DFT results

MgPtGa (space group No. 194) by RPA@r²SCAN → ΔEf -0.7 eV atom⁻¹
NiPt3Si8 (space group No. 221), ε_biax = +2.4% in the (110) plane, all other strains zero by DFT (PBEsol) → DOS near EF (about ±0.4 eV) 0.359 states/eV per atom, mean biaxial stress (tension positive) 7.279 GPa
Y3TiAl2O9 (space group No. 164) by MACE-MPA-0 (machine-learned potential) → atomic volume 11 Å³ per atom
ScIrRu2 (space group No. 123) by LAK → atomic volume 16 Å³ per atom
InBiO4 (space group Cmcm) by HSE06 hybrid DFT (remark: doubtful: the cell is unstable against strain in DFT) → Voigt–Reuss–Hill shear modulus 16.16 GPa, Hill-averaged Young's modulus 44.44 GPa, Poisson's ratio νH in the Hill approximation 0.375, speed of sound (longitudinal, polycrystalline) 3.406 km/s, shear sound speed (polycrystalline) 1.522 km/s, Debye temperature (elastic) 205.5 K
Ag2HgSiSeTe3 (space group No. 1) by HSE06 hybrid DFT (remark: doubtful: it includes the strain energy of another functional's geometry) → ΔEf -0.2 eV atom⁻¹
ZrS2O6 (space group No. 164) by G0W0+BSE → electron–hole binding energy of the lowest direct excitonic state 0.997 eV, lowest bright exciton energy 5.208 eV, refractive index n at 589 nm with electron-hole interaction 1.922
Y5AgSe8 (space group No. 82), shear strain of +3.38% between the [001] and [100] directions by HSE12s → computed lowest direct bandgap 2.569 eV, 50th-percentile optical transition energy 5.267 eV
C3H6N10O3 (space group No. 1), P = 6 GPa by DD-r²SCANH → computed lowest direct bandgap 3.367 eV
Ir2CoPdSi2 (space group P3m1), -3% biaxial strain in the (0001) plane by HSE06 hybrid DFT (remark: doubtful) → strain energy 30.14 meV/atom, mean biaxial stress (tension positive) -11.03 GPa
Nb6Pt7 (space group No. 166) by OFR2 → computed band gap Eg 0.0 eV
Cs2Rb2Mg4Sb3As (space group I4mm) by DFT (PBEsol) (remark: doubtful) → εs 13
Lu2FeGaC (space group No. 123) by r2SCAN meta-GGA → ΔEf -0.4 eV atom⁻¹
LiSc4Co2 (space group No. 166), lattice parameters set to LiSc4Ir2 values by r2SCAN meta-GGA → computed band gap Eg 0.0 eV
sulfur (S) (space group No. 15), ε_biax = +1.5% in the (100) plane, all other strains zero by r²SCAN+D3(BJ) → CBM effective mass 0.84 m0
indium monofluoride (InF), atomically thin sheet by r2SCAN meta-GGA → in-plane ⟨Y2D⟩ 17.67 N/m